Simulation summary

Calculations on the reaction OH* + EtOH → OEt* + H2O (EtOH = ethanol) on Cu2O(100) with 5.6 bridging OH per nm² (a model of copper's native oxide) (1.43 nm² cell) with HSE06-D3(BJ)//r2SCAN+rVV10 (remark: not checked against measurements) yield a ΔE, separated reactants → adsorbed products of -0.57 eV, a net reaction energy with reactants and products at infinite separation of -0.19 eV and an energy cost of desorbing the volatile by-product of 0.38 eV.

Calculations on the reaction [C4H9S]* + AlEt3 → Et* + [C4H9S]AlEt2 (AlEt3 = triethylaluminium) at a full inhibitor layer of butanethiol (bound by BuSH → C4H9S* + ½ H2; 5.9 per nm²), less one molecule per cell, on bare Mo(110) slab (supercell area of 1.54 nm²) with r2SCAN+rVV10 (remark: not checked against measurements) yield a ΔE, separated reactants → adsorbed products of 0.65 eV.

With r2SCAN+rVV10, we obtain for the reaction O-H* + O-Ru(EtCp)* → (O)2Ru* + EtCpH (later ligand exchange; following O-H* + Ru(EtCp)(dmpd) → O-Ru(EtCp)* + Hdmpd; the grafted Ru is bonded to one O and one OH of the surface; dmpd = 2,4-dimethylpentadienyl) on amorphous SiO2 with 4.1 OH per nm² (1.45 nm² cell) (remark: not checked against measurements; may be largely strain; one patch of a glass that a learned potential made) a ΔE_rxn (separated products) of 4.02 eV, an energy of reaction to the adsorbed products (desorption not included) of 0.63 eV and an energy needed to release the adsorbed product into the gas phase of 3.39 eV.

Calculations on the reaction CH3C(CH)O* + O* → CH3C(C)O* + OH* on the Ru(10-15) surface with optB88-vdW//rev-vdW-DF2 (remark: not checked against measurements) yield a reaction energy relative to isolated adsorbed species, without coadsorbate interactions of -0.37 eV.

Calculations on the dissociation of adsorbed CH3N(CH2)CH2CH(CH3)O into adsorbed CH3N(CH)CH2CH(CH3)O and H on Ni(111) with RPBE//rev-vdW-DF2 (remark: not checked against measurements) yield a reaction energy relative to isolated adsorbed species, without coadsorbate interactions of -0.17 eV.

Calculations on splitting of CHCHCHC(C)C* into CHCHCH* + CCC* on the mixed nickel/silicon-terminated NiSi(111) surface with rev-vdW-DF2 (remark: not checked against measurements) yield a reaction energy relative to isolated adsorbed species, without coadsorbate interactions of -0.56 eV.

With RPBE//rev-vdW-DF2, we obtain for the reaction Ti(N(CH3)2)3(Cp)* → Ti(N(CH3)2)2(Cp)* + N(CH3)2* on Al-terminated Al3Ti(110) (remark: this method puts whole depositions too far uphill) a reaction energy relative to isolated adsorbed species, without coadsorbate interactions of -1.04 eV.

With RPBE//rev-vdW-DF2, we obtain for surface decomposition of SiHCl2* to SiCl2* + H* on the Si termination of TiSi2(111) in the C54 phase (remark: not checked against measurements) a reaction energy relative to isolated adsorbed species, without coadsorbate interactions of -0.09 eV.

With optB88-vdW//rev-vdW-DF2, we obtain for the reaction Pt(MeCp)(CH3)3* → Pt(cyclo[C(CH2)CHCHCHCH])(CH3)3* + H* on Si-terminated PtSi(011) (axes b < a < c) (remark: this method puts whole depositions too far uphill; a pose with a barely broken bond is lower) a reaction energy relative to isolated adsorbed species, without coadsorbate interactions of -0.80 eV.

Calculations on iodine transfer from adsorbed SiHI to the Si-terminated (10-11) surface of hexagonal MoSi2 to form adsorbed SiH with RPBE//rev-vdW-DF2 (remark: not checked against measurements; the surface itself rearranges) yield a reaction energy relative to isolated adsorbed species, without coadsorbate interactions of -0.58 eV.

With optB88-vdW//rev-vdW-DF2, we obtain for the decomposition of *CCHC to *CHC and *C on O-modified Rh(111) (O adatom coverage 13.9 nm⁻²) (A = 1.01 nm²) (remark: not checked against measurements; the surface itself rearranges; the layer rearranges into a higher form than its reference, and a lower one may exist; an adsorbed state may be short-lived; an adsorbed atom has sunk below the surface) a reaction energy relative to isolated adsorbed species, without coadsorbate interactions of 0.13 eV.

With RPBE//r2SCAN+rVV10, we obtain for the reaction HfCl3* → HfCl2* + Cl* (further dissociation; following HfCl4 → HfCl3* + Cl*; the grafted Hf is bonded to two O of the surface) on clean monoclinic HfO2(-111) (surface supercell of 1.31 nm²) (remark: not checked against measurements; the initial surface has a lower form) a ΔE_rxn of 0.70 eV and a ΔEr to the product at the lowest-energy site found of 0.26 eV.

With r2SCAN+rVV10//rev-vdW-DF2, we obtain for RhCl(PF3)2* + AlCl2* -> Rh(PF3)2* + AlCl3* on Al/Rh-terminated RhAl (110) (remark: this method puts whole depositions too far uphill) a reaction energy relative to isolated adsorbed species, without coadsorbate interactions of -0.74 eV.

Calculations on the surface reaction SiF* + H* → HF* + Si* on the Ir(111) surface with RPBE//rev-vdW-DF2 (remark: not checked against measurements) yield a reaction energy relative to isolated adsorbed species, without coadsorbate interactions of 1.92 eV.

With rev-vdW-DF2, we obtain for the reaction CF3C(O)2CHC(CF3)O* → hfac* + O* on Cu(111) (hfac: hexafluoroacetylacetonate) (remark: not checked against measurements) a reaction energy relative to isolated adsorbed species, without coadsorbate interactions of 0.10 eV.

Calculations on the surface reaction SiCl3N(CH3)2* → SiCl2N(CH3)2* + Cl* on the Ni-terminated δ-Ni2Si(100) surface (axes b < a < c) with RPBE//rev-vdW-DF2 (remark: not checked against measurements) yield a reaction energy relative to isolated adsorbed species, without coadsorbate interactions of -0.98 eV.